Calculated properties

[GGA-PBEsol] Zr3TaS8 in R-3m, No. 166, 2D slab, 1 layer thick: E_vac − E_F = 5.40 eV
[TM] TaTi2Si3 in P2/m, (100) surface, 8.4 Å film: E_vac − E_F = 3.67 eV
[DFT-LDA] Pu2TaRh9 (0001) surface in P-3m1, No. 164, thickness t = 6.8 Å: E_vac − E_F = 4.35 eV
[HSE] Sc4SiPS2 in I-4m2, (100) surface, 10.5 Å film: E_vac − E_F = 3.53 eV
[GGA-PBEsol] MgCoGa2, (010)-oriented slab, approximately 7 Å thick, indexed in the unit cell of the ordered structure: E_vac − E_F = 4.44 eV
[r2SCAN+D3(BJ)-ATM] ZrV2Te6, phosphorus on the tellurium site (P(Te)) (next to 2 V and 1 Zr) in a sheet, substitution level 1/18: E_vac − E_F = 5.25 eV
[r²SCAN] PdNi2P, (010)-oriented slab, thickness: approx. 8 Å, indexing: ordered cell, substitution: Li for outermost Pd: E_vac − E_F = 3.45 eV
[HSE] NbRu3, (0001)-oriented slab, ~9 Å thick, outermost Ru replaced by Co (remark: doubtful): E_vac − E_F = 4.11 eV